monoclinic C4Nb5Mo3 (Cm) | r2SCAN | D(E) averaged from about 0.4 eV below to about 0.4 eV above E_F: 0.417 states/eV per atom | highest Γ-point phonon frequency of the simulation cell: 655.9 cm^-1 | mixing energy relative to CMo2 and CNb2 in the P-3m1 structure: -23.49 meV/atom
β′-ZnCu | HSE06 | D(E) averaged from about 0.4 eV below to about 0.4 eV above E_F: 0.235 states/eV per atom | highest Γ-point phonon frequency of the simulation cell: 215.2 cm^-1
orthorhombic LaYZnAl (Imm2) | AM05 | D(E) averaged from about 0.4 eV below to about 0.4 eV above E_F: 0.794 states/eV per atom
tetragonal Zn4OTe2S (P-42m) | r2SCAN | D(E) averaged from about 0.4 eV below to about 0.4 eV above E_F: 0.093 states/eV per atom | mixing energy relative to Zn4OS3 and Zn4OTe3 in the P-43m structure: 44.78 meV/atom
monoclinic CaFeO2 (C2/m) | r2SCAN | D(E) averaged from about 0.4 eV below to about 0.4 eV above E_F: 0.310 states/eV per atom | spin polarization near the Fermi level: -67.46 % | highest Γ-point phonon frequency of the simulation cell: 569.6 cm^-1 | largest single-site spin moment (m_max): 3.277 μ_B
trigonal NbTiAl10 (P312) | PBEsol | D(E) averaged from about 0.4 eV below to about 0.4 eV above E_F: 0.639 states/eV per atom
orthorhombic HfZr2TiN2 (Amm2) | AM05 | D(E) averaged from about 0.4 eV below to about 0.4 eV above E_F: 0.523 states/eV per atom
MoZr3Nb2N6 (P-6m2) | r2SCAN | D(E) averaged from about 0.4 eV below to about 0.4 eV above E_F: 0.431 states/eV per atom
monoclinic Ge4S5Se3 (Pm) | LDA | D(E) averaged from about 0.4 eV below to about 0.4 eV above E_F: 0.185 states/eV per atom
hexagonal CoCN2 (P6_3/mmc) | BLYP | D(E) averaged from about 0.4 eV below to about 0.4 eV above E_F: 0.446 states/eV per atom
monoclinic Rh3Pd2PtO6 (C2/m) | optB88-vdW | D(E) averaged from about 0.4 eV below to about 0.4 eV above E_F: 0.258 states/eV per atom
tetragonal Mg5CdPt4Au2 (I4/mmm), at 5 gigapascals | r2SCAN | D(E) averaged from about 0.4 eV below to about 0.4 eV above E_F: 0.230 states/eV per atom
In2ICl (C2/m) | PBEsol | D(E) averaged from about 0.4 eV below to about 0.4 eV above E_F: 0.078 states/eV per atom | VRH shear modulus G: 6.73 GPa | E_Hill: 17.49 GPa | highest Γ-point phonon frequency of the simulation cell: 219.5 cm^-1 | Poisson's ratio from the Hill-averaged bulk and shear moduli: 0.300 | longitudinal wave speed c_L in a polycrystal: 2.313 km s⁻¹
monoclinic VTeSe (P2/m) | r2SCAN+D3(BJ) | D(E) averaged from about 0.4 eV below to about 0.4 eV above E_F: 0.566 states/eV per atom | spin polarization near the Fermi level: 70.03 % | highest Γ-point phonon frequency of the simulation cell: 289.1 cm^-1 | largest single-site spin moment (m_max): 1.476 μ_B
tetragonal TbMn2Si2 (I4/mmm) | PBEsol (remark: not the ground state) | D(E) averaged from about 0.4 eV below to about 0.4 eV above E_F: 1.757 states/eV per atom | spin polarization near the Fermi level: -69.46 % | largest single-site spin moment (m_max): 5.932 μ_B [measured: ordered moment 9 μB (for Tb)]
monoclinic Pd3Sn4 (C2/m) | AM05 | D(E) averaged from about 0.4 eV below to about 0.4 eV above E_F: 0.382 states/eV per atom